Calculated properties

Calculations on polar orthorhombic HfO₂ (space group 29) with cation-site Al at 6.25% and compensating O vacancies on 1.56% of the O sublattice (single-domain (001) epitaxial film at -3% in-plane biaxial strain, single Hf₃₀Al₂O₆₃ SQS, 1 ∥ long axis, 3 ∥ polarization defined relative to the fluorite phase) with PBEsol (remark: not checked against measurements) yield an elastic constant C11 of 429 GPa, an elastic constant C22 of 407 GPa, an elastic constant C33 of 441 GPa, an elastic constant C23 of 166 GPa, an elastic constant C13 of 135 GPa and an elastic constant C12 of 214 GPa.

With rev-vdW-DF2, we obtain for the conversion of star-type C4* to CCC* by loss of C* on the (101̄5) face of Ru (star-C4: three bare carbon atoms around a fourth) (remark: this method missed its lab check) an activation barrier from the adsorbed reactant of 0.38 eV.

With optB88-vdW//rev-vdW-DF2, we obtain for CH₃CH₂C on δ-Ni₂Si(100), Ni-terminated, in the b < a < c axis setting (remark: the same calculation in rev-vdW-DF2 missed its lab check) a formation energy (against CH4(g) and H2(g)) of 2.62 eV.

With r2SCAN + Boltzmann transport, we obtain for epsilon1-Cu3Ge [Pmmn] (with the a axis shorter than b) (remark: this method missed its lab check) a phonon-limited resistivity at 673 K (along a) of 14.5 μΩ cm, a phonon-limited resistivity at 673 K (along b) of 17.6 μΩ cm, a phonon-limited resistivity at 673 K (along c) of 21.7 μΩ cm and a phonon-limited resistivity at 673 K (averaged over directions) of 17.4 μΩ cm.

With r2SCAN + spin-orbit coupling + Boltzmann transport with a constant mean free path, we obtain for Y₃Ag₃Ga₈ [#71] (r2SCAN-optimized geometry with lattice parameters a < b < c) (remark: the same calculation in r2SCAN missed its lab check) an apparent carrier density from the size of the mean Hall coefficient at 295 K of 0.479 ×10²² cm⁻³ and a Hall mobility at 295 K per nm of mean free path of 3.92 cm²/(V s).

Calculations on rock salt AlN with Ca on 8.33% of the cation sites and Si on 8.33% of the cation sites (stress-free, one quasi-random Al40Ca4Si4N48 cell) with PBEsol (remark: not checked against measurements) yield a lattice constant a of 4.108 Å.

Calculations on gaseous cyclo[C(CH3)CH2CH2CH2CH2CH] (partial pressure 10 Pa in 100 Pa of N₂) with unimolecular rate theory on r2SCAN-D4//PBE0-D3(BJ) (remark: the same calculation in ωB97M-V missed its lab check on main-group rates; faster routes may be missing) yield a log10 of the total one-step unimolecular decomposition rate in s⁻¹ (100 °C) of -20.1, a log10 of the total one-step unimolecular decomposition rate in s⁻¹ (200 °C) of -13.1, a log10 of the total one-step unimolecular decomposition rate in s⁻¹ (300 °C) of -8.5, a log10 of the total one-step unimolecular decomposition rate in s⁻¹ (400 °C) of -5.2 and a temperature at which the total one-step unimolecular decomposition rate reaches 0.01 s⁻¹ of 540 °C.

With HSE06 on r2SCAN+rVV10 geometries, we obtain for antipolar orthorhombic (Pbca) Hf0.5Zr0.5O2 with Te on 3.12% of the cation sites (stress-free, one quasi-random Zr16Hf15TeO64 cell) (remark: not checked against measurements) an energy relative to the polar Pca21 phase of -5.8 meV per formula unit.

Calculations on the reaction PH3(g) + H* → PH2* + H2(g) (exchange with a surface group; the two bonds swap partners) at a surface Si atom on H-covered Si(001)-2×1, with one P atom just under the site (2.36 nm² cell) with r2SCAN+rVV10 yield a P-Si distance at the transition state (a bond that the reaction forms) of 2.43 Å, a H-H distance at the transition state (a bond that the reaction forms) of 1.14 Å, a P-H distance at the transition state (a bond that the reaction breaks) of 1.63 Å, a Si-H distance at the transition state (a bond that the reaction breaks) of 1.77 Å and a lower bound on the transition state's imaginary frequency of 1365 cm-1.

With rev-vdW-DF2//r2SCAN+rVV10, we obtain for the etch step *AlCl + *OH + HCl(g) → *AlCl-Cl + H2O(g) (HCl turning OH into H2O) on chlorinated α-Al2O3(0001), with 5.1 terminal Cl and 5.1 bridging OH per nm² (in-plane supercell area: 1.37 nm2) (remark: not checked against measurements; the product is barely a minimum) a reverse barrier (from the adsorbed products) of 0.00 eV.

Calculations on the reaction Mo((CH3)3CN)2(NH2)* → Mo((CH3)3CN)2(NH)* + H* on Mo/N-terminated β-Mo2N(001) with r2SCAN+rVV10//rev-vdW-DF2 (remark: this method puts whole depositions too far uphill; the program warned about an electronic state) yield a reaction energy (each species adsorbed separately) of -0.10 eV.

With HSE06, we obtain for Nb on Mo's site beside a vacancy of Te in free-standing monolayer 2H-MoTe2 (remark: a lower bound, as the guest's own compounds aren't counted; not checked against measurements) a formation energy when neutral (Mo-rich, with Nb from bcc Nb) of 1.36 eV and a formation energy when neutral (Te-rich, with Nb from bcc Nb) of 0.86 eV.

Calculations on O at the Σ11 (113) symmetric tilt boundary about [11̄0] in fcc Rh (interstitial, 1.19 solute atoms/nm²) with PBEsol + Landauer transport (remark: the same calculation in r2SCAN missed its lab check on pure metals' clean boundaries; may not be converged) yield a specific resistance added to the clean boundary's of 0.044 fΩ m², a specific resistance of 0.245 fΩ m², a mean electron reflection probability of 36.6 % and a Landauer conductance per area of 1.490 ×10¹⁵ S/m².

Calculations on the gas-phase reaction SeH2 + H2O → SeH(OH) + H2 with ωB97M(2)//PBE0-D3(BJ) (remark: not checked against measurements; the barrier from the reactants' complex may be much higher) yield an activation enthalpy at 298 K (one step, from separated reactants) of 373.8 kJ/mol.

Calculations on Ru(C₂H₅)F₄* → RuF₄* + C₂H₅* on Al-terminated RuAl(100) with RPBE//rev-vdW-DF2 (remark: this method puts whole depositions too far uphill) yield a reaction energy (each species adsorbed separately) of -0.17 eV.

Calculations on an O atom (bonded to 1 In and 2 Ga; 3.58 Å from the defect) at interstitial H (charge +1; as a hydroxyl; nearest metals Zn at 2.4 Å, Ga at 2.5 Å, Ga at 2.5 Å, In at 2.6 Å and In at 3.0 Å) in amorphous InGaZnO₄ with a low mass density of 5.53 g cm⁻³ with r2SCAN (remark: such values missed their lab check; a learned potential made the glass) yield a quadrupole coupling C_Q of ¹⁷O of 5.73 MHz and a field-gradient asymmetry η of 0.64.

With PBEsol, we obtain for the band of the O-H stretch of hydrogen-bonded OH bonded to Si (the lower in wavenumber of 2 such; one mode per cell) at the reacting site after the step O-H* + SiMe3Cl → O-SiMe3* + HCl on amorphous SiO₂ with 4.1 OH/nm² (slab model with a cell area of 1.5 nm²) (remark: not checked against measurements; one small patch, and a learned potential made the glass; the product may have lower forms) an infrared intensity (per cell, field normal to the surface) of 0.1 km/mol.

Calculations on an As interstitial (Asᵢ) in Al₇BN₈ [#8] (ordered alloy, under the most favorable growth conditions for the defect, Δμ_As = 0 eV relative to the elemental phase) with r2SCAN with HSE06 band edges (remark: a lower state may be missing; an unsure finite-size correction; not checked against measurements) yield a formation energy with Fermi level at valence band top (charge +3) of -1.46 eV.

With r2SCAN, we obtain for the 6 Ga atoms in amorphous In-Ga-Zn oxide (In:Ga:Zn = 10:1:1) (defect-free, quenched sample 3) (remark: not checked against measurements; a learned potential made the glass) a mean initial-state Ga 1s binding-energy shift (of the 3 bonded to 5 O, relative to the mean of all) of 0.06 eV.

Calculations on substitutional As on the Ga site (As_Ga) in GaN (charge +1, spin 1/2, about C3v symmetry, nucleus: Ga with 4 N at 1.93 to 2.01 Å, 3.86 Å from the atom with the most spin, mean of 6 alike) with DD-PBE0 on HSE06 geometries (remark: this charge is never the stable one; the isotropic part lacks core polarization) yield an isotropic ⁶⁹Ga hyperfine coupling a of -9.68 MHz and an axial ⁶⁹Ga hyperfine coupling b (A∥ = a + 2b) of 0.38 MHz.

With binary-encounter-Bethe (BEB) theory on Hartree-Fock orbitals with an ωB97M-V threshold, we obtain for gaseous MoS2 (name: molybdenum disulfide) (remark: not checked against measurements; its ionization threshold is unsure; Hartree-Fock's electronic state may differ from DFT's) a peak total electron-impact ionization cross section of 12.2 Å² and an electron energy at the peak of the ionization cross section of 62 eV.

With TASK on r2SCAN+rVV10 geometries, we obtain for an orthorhombic (Pca2_1) Hf₀.₅Zr₀.₅O₂(001) ferroelectric capacitor with Mo(110) electrodes at zero bias (8 cation layers thick, ordered alloy, bcc Mo strained to match the film, abrupt interfaces, single domain, polarization relative to cubic fluorite, 1/2 extra F per outermost cation at the top interface, P pointing toward that interface) (remark: not checked against measurements) a shift of the top interface's electron barrier from the stoichiometric interface's of 0.38 eV.

Calculations on wurtzite AlN alloyed with Mg and Ta at 25% and 12.5% of the cation sites, respectively ((0001) epitaxial film, -1% biaxial strain, alloy modeled by one Al₃₀Mg₁₂Ta₆N₄₈ SQS) with r2SCAN+rVV10 (remark: not checked against measurements) yield a lattice constant a of 3.185 Å and a lattice constant c of 5.097 Å.

With ωB97M-V//r2SCAN+rVV10, we obtain for the reaction ZrCp(NMe2)3 → Zr(C5H5)(NMe2)2* + NMe2* (ZrCp(NMe2)3 = (cyclopentadienyl)tris(dimethylamido)zirconium) on amorphous HfO₂ with 6.7 OH/nm² (1.19 nm² periodic slab model) (remark: r2SCAN+rVV10 missed its lab check on barriers; a lower path may exist; includes a rearrangement of the surface; one patch of a glass that a learned potential made; the saddle may be that of another motion) an activation barrier (from the adsorbed state) of 1.58 eV.

Calculations on Cl* on Si-precovered, Co/Si-terminated CoSi(100) (15.4 Si*/nm²) (periodic surface cell of 1.17 square nanometres) with optB88-vdW//rev-vdW-DF2 (remark: the same calculation in rev-vdW-DF2 missed its lab check on clean surfaces; the surface itself rearranges; the layer rearranges into a higher form than its reference, and a lower one may exist) yield an adsorption energy (negative if bound) of -3.68 eV and a change in adsorption energy from the clean surface (positive if weaker) of -0.27 eV.

Calculations on an O interstitial paired with the C self-interstitial (Oᵢ–Cᵢ) in 4H-SiC [#186] (ground-state configuration in each charge state) with DD-r2SCAN (remark: not checked against measurements) yield a lowest principal value of the elastic dipole (positive if it expands the crystal) (charge +1, Fermi level at the valence band top) of 10.5 eV, a middle principal value of the elastic dipole (positive if it expands the crystal) (charge +1, Fermi level at the valence band top) of 16.5 eV and a highest principal value of the elastic dipole (positive if it expands the crystal) (charge +1, Fermi level at the valence band top) of 53.9 eV.

With HSE06 on r2SCAN geometries, we obtain for an O atom (bonded to 1 In and 2 Ga; 3.71 Å from the defect) at an O vacancy (charge 0; the missing O was bonded to 1 In and 2 Ga; nearest metals In at 1.4 Å, Ga at 2.0 Å, Ga at 2.5 Å, Zn at 3.5 Å and Ga at 3.5 Å) in amorphous phase of In-Ga-Zn-O with 2:3:1 cation stoichiometry (remark: such values missed their lab check; a learned potential made the glass) a quadrupole coupling C_Q of ¹⁷O of 3.78 MHz.

Calculations on H₂O(a) + Cl(a) → HCl(a) + OH(a) on C54 TiSi₂(111) (Si-terminated) with r2SCAN+rVV10//rev-vdW-DF2 (remark: the same calculation in rev-vdW-DF2 missed its lab check) yield an activation barrier from the separately adsorbed reactants of 0.42 eV.

Calculations on wurtzite GaN alloyed with Yb at 16.7% of the cation sites (unstressed single-domain crystal, disorder represented by a single Ga₄₀Yb₈N₄₈ quasirandom cell) with r2SCAN (remark: the same calculation in r2SCAN+rVV10 missed its lab check) yield a piezoelectric constant d33 of 6.5 pm/V, a piezoelectric constant d31 of -2.9 pm/V, a piezoelectric constant d15 of -3.6 pm/V and a piezoelectric constant d33,f of a clamped film (along c) of 4.28 pm/V.

Calculations on the reaction of SiH₂Cl₂ with CH₃CH(CH₃)OH to form SiH₂ClOCH(CH₃)₂ and HCl in the gas phase with PW6B95-D3(BJ)//ωB97X-D3(BJ) (remark: the same calculation in ωB97M-V missed its lab check on activation energies) yield an activation enthalpy at 298 K (from separated reactants, singlet path) of 26.1 kJ/mol.

Calculations on AlClF_ad → AlF_ad + Cl_ad on Al-terminated γ-TiAl (110) with harmonic transition-state theory on rev-vdW-DF2 (remark: this method missed its lab check on barriers) yield a log10 of the forward rate constant in s⁻¹ (200 °C) of 8.2, a log10 of the forward rate constant in s⁻¹ (300 °C) of 9.0, a log10 of the forward rate constant in s⁻¹ (400 °C) of 9.6 and a log10 of the backward rate constant in s⁻¹ (300 °C, per site at unit coverages) of 11.8.

Calculations on the electron-attachment-induced fragmentation of vapor-phase RuHCl₃ into RuCl₃⁻ and neutral H with r2SCAN-D4//ωB97X-D3(BJ) (remark: not checked against measurements; a ground state's spin is unsure) yield a thermochemical threshold energy at 0 K of -1.07 eV.